Formula, System, Functional, Remark, Shortest bond length W-N [Å], Longest bond length W-N [Å], Shortest bond length W-N (to the surface) [Å], Longest bond length W-N (to the surface) [Å], Bond length W-Al (to the surface) [Å], Height above the adsorbate-free surface's top heavy atom [Å]
pristine AlN(10-10), "W atom (in C10H24N3W; bonded to 3 N, and to 3 N and Al of the surface) of reacted W(NtBu)2(NMe2)2 (split into C10H24N3W (on Al and N) and C2H6N (on Al)), adsorption density 0.59 nm⁻²", r²SCAN+rVV10, other products may be lower, 1.73, 2.19, 2.13, 2.69, 2.61, 1.5